Calculations on CoSi2 on Si(001), with segregated Er with r²SCAN with HSE06 band edges (remark: this method failed its lab check; 4f levels left out) yield an electron barrier of 0.33 eV and a hole barrier of 0.79 eV.

With hybrid DFT (HSE06), we obtain for As in place of Si at the interface of NiSi(100) on Si(111) (1.3×10¹⁴ per cm²) (remark: a nearly equal site gives another shift; the contact is strongly strained; the reference site may not be converged; an idealized interface; the same calculation in r2SCAN failed its lab check) a segregation energy (from the interior of Si) of -0.64 eV, a segregation energy (from the interior of NiSi) of -0.63 eV and a partition energy (inside NiSi less inside Si) of -0.01 eV.

With DFT (r2SCAN), we obtain for α-Ga2O3 (0001) with a V2AlC overlayer an interface energy of -2.92 J/m².

Calculations on a SiGe3 channel with a Hf0.7Ga0.3O1.85 dielectric with r²SCAN with hybrid band edges (remark: a learned potential made the glass; this method failed its lab check) yield an electron barrier of 1.971 eV and a hole barrier of 3.18 eV.

With r²SCAN+rVV10, we obtain for the BiOCl (001)/tetragonal MoO2 (100) interface (remark: this method missed its lab check) an electronic permittivity of the film along the normal of 4.76.

Calculations on R-3m YOF(0001) on I4/mmm Bi2O2Se(101) with r²SCAN+rVV10 with HSE06 band edges yield a valence offset (film less substrate) of -2.88 eV.

With r²SCAN+rVV10, we obtain for the interface between Pb (001) and Sr-terminated SrVO3 (001) a work of separation of 0.61 J/m², a work of adhesion (at most twice the metal's surface energy) of 0.61 J/m² and a contact angle of 73 degrees.

With dielectric-dependent PBE0, we obtain for amorphous Sc0.6Y0.4O1.5 on GaN (remark: a learned potential made the glass) a theoretical insulator gap of 5.809 eV.

With HSE06 + spin-orbit coupling, we obtain for In0.1875Al0.0625Ga0.75Sb/GaSb on GaSb(001) an electron barrier from the first layer into the second of 0.036 eV, a hole barrier from the first layer into the second of 0.039 eV, a theoretical first layer's gap of 0.514 eV and a theoretical second layer's gap of 0.589 eV.

With r²SCAN+rVV10, we obtain for the WSe2 (0001)/SrF2 (110) interface a work of separation of 0.28 J/m², a shortest distance across of 3.18 Å and an interface dipole of 0.23 eV.

Calculations on AlGaN2 (100) [wurtzite (11-20)] with a TiSb2 (110) overlayer with r²SCAN+rVV10 with HSE06 band edges (remark: this method failed a lab check: a barrier's change between two metals on one substrate) yield an electron barrier of 1.41 eV and a hole barrier of 2.98 eV.

With r²SCAN+rVV10, we obtain for the YScO3 (001)/NiAl (110) interface (remark: an idealized interface; this method failed its lab check) an inverse interface capacitance with frozen ions of 0.4 m²/F and an added equivalent oxide thickness with frozen ions of 0.1 Å.

With r²SCAN+rVV10, we obtain for the LaBi (100)/WS2 (0001) interface (remark: this method failed a lab check: work of separation) a work of separation of 0.45 J/m².

Calculations on R-3m Bi(0001) on I-42d AgGaS2(110) with r²SCAN+rVV10 (remark: this method failed a lab check: work of separation) yield a work of separation of 0.39 J/m².

Calculations on a monolayer WSe2 channel with an AlO0.33N0.78 dielectric with r²SCAN with hybrid band edges (remark: a learned potential made the glass; this method failed its lab check) yield an electron barrier of 0.983 eV and a hole barrier of 1.617 eV.

With r²SCAN+rVV10, we obtain for P63/mmc Nb4AlC3(0001) on I-42d CuGaTe2(103) a shortest distance across of 2.65 Å and an interface dipole of -0.10 eV.

Calculations on a crystalline HfC gate electrode on HfSiO4, with 7 interfacial O atoms per nm² with DFT (r2SCAN) (remark: a learned potential made the glass) yield a work function of the parted electrode of 4.673 eV.

With r²SCAN+rVV10 with HSE06 band edges, we obtain for the BeTe (110)/AgInO2 (01-12) heterointerface a valence offset (film less substrate) of 1.55 eV and a conduction offset (film less substrate) of 2.31 eV.

Calculations on the AlSb (110)/CdZnTe2 (100) [zincblende (110)] heterointerface, coincidence cell 3 with hybrid DFT (HSE06) (remark: this method missed its lab check) yield a valence offset (film less substrate) of 0.33 eV and a conduction offset (film less substrate) of 0.35 eV.

With DFT (r2SCAN), we obtain for InGaAs2 (110) with a HfN overlayer an interface energy of 1.44 J/m².

With r²SCAN+rVV10 with HSE06 band edges, we obtain for F-43m SiC(100) on P4/nmm Ba2OTe(001) a valence offset (film less substrate) of 0.40 eV and a conduction offset (film less substrate) of 0.21 eV.

With r²SCAN+rVV10 with HSE06 band edges, we obtain for BaB2Se6 (001) with a ZrC (100) overlayer (remark: this method failed a lab check: a barrier's change between two metals on one substrate) an electron barrier of 0.76 eV and a hole barrier of 1.83 eV.

Calculations on crystalline Ti3NbN4 on amorphous Al2O3 with DFT (r2SCAN) (remark: a learned potential made the glass; this method failed its lab check) yield an effective work function of 3.495 eV.

Calculations on the Ba2ZnN2 (001)/LaYO3 (100) heterointerface with r²SCAN+rVV10 with HSE06 band edges yield a valence offset (film less substrate) of 3.38 eV and a conduction offset (film less substrate) of -1.79 eV.

Calculations on InAlAs2 (001) with a Na overlayer with r²SCAN with HSE06 band edges (remark: this method failed a lab check: a barrier's change between two contacts on one III–V crystal; this method failed a lab check: a barrier's change between two nitrides or other such compounds on Si or Ge) yield an electron barrier of 0.66 eV and a hole barrier of 0.70 eV.

With r²SCAN+rVV10 with HSE06 band edges, we obtain for the Mg2Sn (111)/Nb2O5 (100) heterointerface a valence offset (film less substrate) of 4.17 eV and a conduction offset (film less substrate) of 0.11 eV.

Calculations on the NbIr (110)/cubic GeTe (110) interface with r²SCAN+rVV10 yield a shortest distance across of 2.51 Å and an interface dipole of 0.13 eV.

Calculations on the tetragonal YSi2 (101)/Bi2Ti4O11 (100) interface with r²SCAN+rVV10 yield a shortest distance across of 1.74 Å and an interface dipole of -0.11 eV.

Calculations on the Rb2P3 (001)/monoclinic ZrO2 (11-1) heterointerface with r²SCAN+rVV10 with HSE06 band edges yield a valence offset (film less substrate) of 4.75 eV and a conduction offset (film less substrate) of 0.90 eV.

Calculations on InGaP2 (100) [zincblende (110)] with an YPd3 (110) overlayer with r²SCAN+rVV10 with HSE06 band edges (remark: this method failed a lab check: a barrier's change between two metals on one substrate) yield an electron barrier of 1.14 eV and a hole barrier of 0.64 eV.

With DFT (r2SCAN), we obtain for N-terminated diamond (100) with a Rh2Ge overlayer an interface energy of 4.23 J/m².

Calculations on the BaTe2 (112)/RbCl (100) heterointerface with r²SCAN+rVV10 with HSE06 band edges yield a valence offset (film less substrate) of 3.94 eV and a conduction offset (film less substrate) of -1.27 eV.